DFT results

rev-vdW-DF2 run on tetragonal W₂N of β-Mo₂N type, bare (001) surface, ordered monolayer of the phosphonic acid C8H19O3P (R-PO(OH)2 → RPO3H* + ½ H2, R = octyl), 3.64 molecules/nm², 2 per cell (remark: this kind of calculation missed its lab check; such changes were mostly too negative) finished: work function change upon coating = -2.03 eV
HSE06 (relaxed in HSE06) run on H_i defect in amorphous In-Hf-Zn oxide, cation ratio In:Hf:Zn = 3:1:2, 145-atom supercell, sample 4, E_F at the CBM, referenced to ½H₂ (remark: a learned potential made the glass; not checked against measurements; includes a lasting rearrangement of the glass) finished: minimum E_form over sites (q = -1, hydroxyl next to 2 trapped electrons) = -0.06 eV
PBEsol on HSE06 geometries run on diamond-cubic Ge, S–Si complex (S_{Ge}–Si_{Ge}), at the measured lattice, charge +1, spin 1/2, about Cs symmetry, nucleus: Ge with 3 Ge at 2.42 Å, with the most spin (remark: the isotropic part lacks core polarization) finished: isotropic ⁷³Ge hyperfine constant = -65.7 MHz, ⁷³Ge anisotropic hf coupling A_aniso (A∥ = A_iso + 2A_aniso) = -14.8 MHz
r2SCAN+rVV10 run on β-Si3N4(10-10) with 4.5 NH2 and 4.5 NH per nm², band of the Si-N stretch of NH2 bonded to Si (mixed with the motion of the slab's own bonds; one mode per cell) at the reacting site after the step N-H* + SiMe3(NMe2) → N-SiMe3* + HNMe2, 1.3 nm² cell (remark: the product may have lower forms) finished: mean bond distance of the stretching bonds = 1.726 Å, axial component of the bond's Cartesian interatomic force constant = 19.9 eV/Å², relative contribution of the named vibration to the band = 69 %
PBE0-D3(BJ)//ωB97X-D3(BJ) run on HfI₄ + GeH₄ → HfHI₃ + GeH₃I (gas-phase ligand exchange) (remark: not checked against measurements; the saddle lies below the separated products) finished: enthalpy of the singlet transition state relative to the separated reactants at 298 K = 108.0 kJ mol⁻¹
PBEsol (partly with r2SCAN force constants) + T-matrix and Boltzmann transport run on wurtzite GaN [P63mc], Li on Ga's site, neutral, 2 unpaired electrons, 1e20 defects/cm³, averaged over directions (remark: the same calculation in r2SCAN missed its lab check; leaves out scattering by the defect's spin or reorientation; the change in the bonds probably reaches beyond the atoms calculated; from a small supercell, whose images affect the defect strongly; sensitive to a small gap between the defect's levels) finished: κ_lat at 300 K with the defects modeled as pure mass disorder = 155 W/m-K, lattice thermal conductivity κ_L at 300 K including only the force-constant perturbation of the defect = 81.0 W/m-K
HSE06 on r2SCAN+rVV10 geometries run on layered hexagonal phase of GaN with an iron cation fraction of 4.17%, constrained to stay flat, cell and ions relaxed to zero stress, single Ga₄₆Fe₂N₄₈ SQS cell (remark: not checked against measurements) finished: ΔE relative to wurtzite = 472.1 meV per formula unit
RPBE on r2SCAN+rVV10 geometries run on short-circuited Ru(0001)/ZrO₂(111)/Ru(0001) capacitor with a polar Pca2_1 film, 6 cation planes thick, hcp Ru strained to fit the film, abrupt single-domain model, polarization counted from cubic fluorite, with 1/2 F added for each outermost cation at its top interface, polarized toward the top interface (remark: not checked against measurements; the film became distorted at an interface; includes any change in the interface's reconstruction) finished: energy change from the stoichiometric interface (relative to F2 at 0 K, uncorrected) = -3.01 eV per F added
HSE06 run on orthorhombic Si₂N₂O [Cmc2₁], substitutional Ni on the Si site, charge -1, spin 3/2, about C1 symmetry, nucleus: N with 2 Si at 1.68 Å and 1 Ni at 1.88 Å, 1.88 Å from the atom with the most spin, mean of 2 alike finished: ¹⁴N A-tensor eigenvalue of smallest magnitude = 9.48 MHz, intermediate-magnitude principal value of the ¹⁴N hyperfine tensor = 12.2 MHz, A(¹⁴N) principal value (largest in magnitude) = 17.0 MHz, core-polarization correction to the ¹⁴N Fermi-contact hyperfine coupling = -3.00 MHz
rev-vdW-DF2 run on a-SiO₂ with 4.1 surface OH sites per nm², band of the Si-O stretch of OH bonded to Si (mixed with the motion of the slab's own bonds; the lower in wavenumber of 2 such; 4 modes per cell) at the reacting site before the step O-H* + SiMe2(NMe2)2 → O-SiMe(NMe2)2* + CH4, cell area 1.5 nm² (remark: such values missed their lab check in r2SCAN+rVV10; one small patch, and a learned potential made the glass) finished: intensity-weighted harmonic frequency ΣI_iω_i/ΣI_i = 935 1/cm
BEEF-vdW on rev-vdW-DF2 geometries run on pristine (110) surface of rutile GeO₂, ordered monolayer of the phosphonic acid C6H7O3P (R-PO(OH)2 → RPO3H* + H*, R = phenyl, H* on a surface anion), 3.74 molecules/nm², 2 per cell (remark: this kind of calculation missed its lab check; sensitive to the slab's thickness; such changes were mostly too negative; a proton has passed between the heads, so the equation gives their average form) finished: surface-dipole contribution to the work function change on coating (vacuum-level step, no band bending) = -2.62 eV
rev-vdW-DF2 run on bare (111)-oriented silver surface, ordered monolayer of the alkyne C6H10 (R-C≡CH → RCC* + ½ H2, R = butyl), 4.63 molecules/nm², 1 per cell (remark: this kind of calculation missed its lab check; such tilts were far too large) finished: chain tilt angle from the surface normal = 44 deg